Computed values

compound, symmetry, theory, remark, net magnetization [μB/atom]
rhombohedral Cu₅Ge, R32, optB86b-vdW, -, 0.00
cubic Rh₄SnSb₁₂, Im3̄, r2SCAN meta-GGA, -, 0.00
orthorhombic InI (indium(I) iodide), Cmcm, r2SCAN+rVV10, -, 0.00
orthorhombic Ti₄CuN₂, Cmcm, r2SCAN meta-GGA, -, 0.00
famatinite (Cu₃SbS₄), -, r2SCAN meta-GGA, -, 0.00
tetragonal YPd₅Al₂, I4/mmm, r2SCAN meta-GGA, -, 0.00
cubic W (tungsten), Pm3̄n, r2SCAN meta-GGA, -, 0.00
monoclinic KInCr₂O₈, C2/m, r2SCAN meta-GGA, -, 0.00
orthorhombic Y₂Se₃ (yttrium(III) selenide), Fddd, r2SCAN+rVV10, -, 0.00
GeAs2-type silicon diphosphide, -, r2SCAN+rVV10, -, 0.00
rhombohedral Sr₅ZrTi₄O₁₅, R3̄m, HSE06 hybrid DFT, -, 0.00
Mg2TeO5, C2/c, HSE06 hybrid DFT, -, 0.00
tetragonal Fe₅Sn₂B, I4/mcm, r2SCAN meta-GGA, -, 1.56
zircon erbium orthovanadate, -, r2SCAN meta-GGA, 4f moments left out, 0.00
orthorhombic SnGeSe₂, Pmc2₁, r2SCAN+rVV10, -, 0.00
orthorhombic TcNi₂, Immm, r2SCAN meta-GGA, -, 0.00